DFT results

r2SCAN+rVV10 predicts that BaKHI₂ [P4/nmm, #129] has an effective mass of conduction electrons within the a–b plane of 0.43 m₀.
DFT (r2SCAN) predicts that InSc₂CuS₄ [Cmcm, #63] has an electron effective mass along a of 0.38 m₀, an electron effective mass m_e* along the b direction of 1.2 m₀ and an electron effective mass along c of 1.4 m₀.
DFT (r2SCAN) gives MgCa₂O₃ [P3̄m1, #164] an effective mass of conduction electrons within the a–b plane of 0.61 m₀ and an electron effective mass along c of 1.0 m₀.
r2SCAN+rVV10 predicts that C₆H₁₁BrO₂ [P2₁/c, #14] has an electron effective mass m_e* along the b direction of 4.5 m₀ and an electron effective mass at 16° from the normal to the bc plane of 9.4 m₀.
r2SCAN+U predicts that MoLiSb₂O₈ [Cmmm, #65] has an electron effective mass along a of 0.48 m₀, an electron effective mass along c of 0.71 m₀ and an electron effective mass m_e* along the b direction of 0.89 m₀.
DFT (r2SCAN) predicts that potassium Kurrol's salt (KPO₃) [P2₁/c, #14] has an electron effective mass m_e* at 15° to [101] of 0.59 m₀ and a conduction-band effective mass normal to that direction of 0.54 m₀.
r2SCAN+rVV10 predicts that GaBr [C2/m, #12] has a m_e* at 9° from a of 0.31 m₀, an electron effective mass m_e* along the b direction of 0.58 m₀ and an electron effective mass m_e* at 9° from the (001) normal of 0.77 m₀.
r2SCAN+rVV10 gives Ho₃DyRb₄Se₈ [R3̄m, #166] an effective mass of conduction electrons within the a–b plane of 0.46 m₀ and an electron effective mass along c of 0.68 m₀.
r2SCAN+rVV10 predicts that Ho₂GeI₂ [R3̄m, #166] has an effective mass of conduction electrons within the a–b plane of 0.23 m₀ and an electron effective mass along c of 9.4 m₀.
DFT (r2SCAN) predicts that K2PuW3O12 [R-3m] has an effective mass of conduction electrons within the a–b plane of 2.6 m₀ and an electron effective mass along c of 1.1 m₀.
DFT (r2SCAN) predicts that ThHfN2Te [P21/m] has an electron effective mass m_e* at 6° from the (001) normal of 0.61 m₀, an electron effective mass m_e* along the b direction of 0.79 m₀ and a m_e* at 6° from a of 2.1 m₀.
r2SCAN+rVV10 gives K2AgPuCl8 [P2/m] an electron effective mass m_e* along the b direction of 0.56 m₀ and an electron effective mass m_e* at 18° to [101] of 13 m₀.
DFT (r2SCAN) predicts that rhombohedral ScF₃ [R3̄c, #167] has an effective mass of conduction electrons within the a–b plane of 1.9 m₀ and an electron effective mass along c of 1.9 m₀.
r2SCAN+rVV10 gives C28H28CoN2O12 [P-1] an electron effective mass m_e* at 10° to [110] of 4.6 m₀, an electron effective mass m_e* at 9° to [11̄0] of 19 m₀ and an electron effective mass m_e* at 8° from the (001) normal of 32 m₀.
r2SCAN+rVV10 gives MoWZrO₈ [P3m1, #156] an effective mass of conduction electrons within the a–b plane of 0.72 m₀ and an electron effective mass along c of 6.9 m₀.
DFT (r2SCAN) predicts that CrMo₂Si₆ [C222, #21] has an electron effective mass along a of 0.53 m₀, an electron effective mass m_e* along the b direction of 0.54 m₀ and an electron effective mass along c of 0.92 m₀.